Simulation summary

r²SCAN+rVV10 run on alpha-cristobalite SiO2 (101) surface carrying 4.9 × 10¹⁴ single silanols/cm², loss peak (mostly the O-H stretch of weakly hydrogen-bonded OH bonded to Si) in the infrared difference spectrum (after less before, reacting groups only, field normal to the surface, 20 cm-1 line width) of the step O-SiMe3* + Al2Me6 → O-Al2Me5* + SiMe4 (earlier: SiMe3(NMe2) binds at O-H and loses NMe2 as HNMe2), in-plane cell area of 1.6 nm² (remark: such values missed their lab check in r2SCAN+rVV10; the product may have lower forms) finished: harmonic wavenumber = 3689 cm-1
PBEsol on r²SCAN geometries run on titanium disilicide (space group Cmcm), Ir diffusion by exchange with a vacancy, on the Si site, paired with a V_Si, axes a < c < b (remark: not checked against measurements; activation energies built on it missed their lab check) finished: migration barrier (within the (010) plane) = 1.25 eV, upper bound on the migration barrier (in all three dimensions) = 2.53 eV, top of the highest hop in which the guest moves (above the lowest guest-vacancy pair) = 1.25 eV
B3LYP-D4/C-PCM run on Ge–Ge bond rupture on H₂O attack in aqueous medium (germanium represented by the cluster Ge(OH)2F–GeH3), neat H₂O, associative path, 3 added explicit H₂O (remark: this method missed its lab check; ωB97M-V's barriers for Ge and SiGe are far above those from measured etch rates) finished: Gibbs energy rise at 25 °C (between the two points that set ωB97M-V's barrier) = 177.7 kJ/mol
HSE06 on r²SCAN geometries run on a-InGaZnO (In:Ga:Zn = 3:1:2), In atom (with a share of the trapped electrons; neighbours O at 2.12, 2.23, 2.33, 2.47 and 2.53 Å; nearest metal In at 3.02 Å; 4.18 Å from the defect) at interstitial H (charge -1; as a hydroxyl; nearest metals Zn at 2.4 Å, Zn at 2.5 Å, Ga at 2.9 Å, Ga at 3.2 Å and In at 3.3 Å) (remark: such values missed their lab check, which had only other elements; a learned potential made the glass; it may ionize in a larger cell; metals trap two of the electrons, and in HSE06 such forms are almost never as stable as charge +1; includes a lasting rearrangement of the glass) finished: quadrupole coupling C_Q of ¹¹⁵In = -381 MHz, field-gradient asymmetry η = 0.48
r²SCAN+rVV10 run on fluorinated monoclinic ZrO2(-111) carrying 18.0 F per square nanometre, etch step *ZrF4 + HCl(g) → *ZrF4-Cl + H (on 1 O), where Cl is shared with Zr (HCl splitting its H-Cl bond), before the step the site Zr has bonds of 1.97, 1.99 and 2.24 (to O) and 2.02, 2.07, 2.16 and 2.36 Å (to F), 1.33 nm² slab cell (remark: not checked against measurements; a lower path may exist; the saddle may be that of another motion; the surface is metastable, as it has a lower form) finished: activation barrier (from the adsorbed state) = 1.43 eV, transition-state energy (relative to the separated reactants) = 1.03 eV, overall barrier (largest rise from any state to a later one) = 1.43 eV
r²SCAN+rVV10 on rescaled rev-vdW-DF2 geometries run on substitutional H at a site 3.6 Å below the Cu(100) surface, H at the side of the vacancy, vacancy formation included (remark: the same calculation in rev-vdW-DF2 missed its lab check on pure metals) finished: substitution energy (H taken from gaseous ½ H2, Cu returned to solid Cu) = 1.34 eV, segregation energy (from the like site 5.4 Å deep, negative if this site is favored) = 0.03 eV
PBEsol on HSE06 geometries run on o-hafnia (space group Pca21), F-for-O substitution next to an Al-for-Hf substitution, charge -1, spin 1/2, on the O site with 3 Hf at a mean 2.10 Å, about C1 symmetry, nucleus: O with 4 Hf at 2.10 to 2.27 Å, 2.27 Å from the atom with the most spin (remark: this charge is never the stable one; the electron may be partly the host's own) finished: isotropic ¹⁷O hyperfine coupling a = -9.30 MHz, axial ¹⁷O hyperfine coupling b (A∥ = a + 2b) = -6.04 MHz, quadrupole coupling eQVzz/h of ¹⁷O = 0.99 MHz, net spin on the atom (in its Voronoi cell) = 0.084 electrons
r²SCAN+rVV10 run on H-terminated Si(110) (one H per surface Si atom), etch step H2O2(g) → H2O (near the surface, with no covalent bond to it) + O (on the site's own Si and its neighbour Si), with the surface's Si-Si (the named bond) parted (the first reaction of H2O2 near the Si-Si chain bond of (*Si)(*SiH)2SiF), simulation cell of 1.25 nm² finished: zero-point correction to the activation barrier (from the adsorbed state) = -0.05 eV, zero-point correction to the transition-state energy (relative to the separated reactants) = 0.00 eV, zero-point correction to the adsorption energy before reaction = 0.04 eV, zero-point correction to the reaction energy (from the separated reactants to the product) = 0.05 eV